Calculated properties

Formula	Symmetry	Case	Functional	Remark	Electron affinity [eV]	measured
(101) tetragonal BiF4Li surface	No. 88	4.8 Å thick	HSE03	-	1.72	-
(010) monoclinic F6LuRb3 surface	No. 12	6.6 Å thick	HSE06	-	1.19	-
AlAsSSi	-	ultrathin sheet	r2SCAN+D3(BJ)-ATM	doubtful	3.91	-
CdSe	P42/mnm	(101) surface, 11.2 Å film	LDA	-	4.72	CdSe (wurtzite, P63mc): electron affinity 4.95 eV (300 K)
KClF2	R-3m	(11-20) surface, 10.8 Å film	SCAN+rVV10	-	2.81	-
(10-11) trigonal CaMg2O8P2 surface	No. 147	11.5 Å thick	HISS	-	1.47	-
ZnWN2	P63/mmc	(11-20) surface, 7.2 Å film	r2SCAN+SOC	-	3.62	-
Br2PtSe2	-	V_{Se}× in a sheet, calculated in a cell of 20 atoms	HSE06	doubtful	6.09	-
AuGaZr	-	slab cut parallel to the (110) plane, around 13 Å in thickness	HSE12+SOC	-	4.08	-
(010) monoclinic CaClO2Y surface	No. 12	7.9 Å thick	LDA	-	2.12	-
Mo2S5TeW	-	ultrathin sheet	r2SCAN	doubtful	3.77	-
rhodium(III) oxide(II)	-	(100)-oriented surface, 14.5 Å thick	PBEsol	-	4.33	-
(11-20) rhombohedral S3SnSr surface	No. 148	6.8 Å thick	PBEsol	-	4.55	-
rhombohedral At2Cd	No. 166	ultrathin sheet, thickness of 2 layers	rVV10	-	4.46	-
monoclinic ordered PtS0.5Se1.5	No. 8	ultrathin sheet, layer number N = 1	HSEsol	doubtful: this k-mesh is coarse for a metal	4.45	-
beta-RbCrCl3	C2/m	(100) surface, 6.0 Å film	PBEsol	not the ground state	3.00	-
rhombohedral LiNbO2 (lithium niobite)	No. 160	(11-20)-oriented surface, 8.7 Å thick	PBEsol	-	2.85	-
(110) tetragonal BeSb2Si surface	No. 122	12.3 Å thick	LAK	-	4.56	-
Al2Se3 (aluminum selenide)	-	slab cut parallel to the (110) plane, thickness ~7 Å, Te replacing the outermost Se atoms	HSE06	-	3.56	-
InCrS3	-	P substituting for S (next to 1 Cr and 2 In) in a sheet, 1 in 12	HSEsol	doubtful	6.22	-
(110) pyrite-type platinum dioxide surface	-	10.4 Å thick	PBEsol	-	6.27	-
(100) monoclinic ClCs5F4 surface	No. 12	12.5 Å thick	LDA	-	0.87	-
(100) tetragonal BrCl5Cs2Os surface	No. 107	10.9 Å thick	r2SCAN	-	5.21	-
(100) orthorhombic Pb2SSe2Sn surface	No. 44	8.4 Å thick	HSE06	-	3.31	-